First-principles data

Formula; Symmetry; Theory; Computed electronic band gap [eV]
tetragonal KSr₂Ca₂Ta₃S₁₂; No. 122; HSE06; 3.35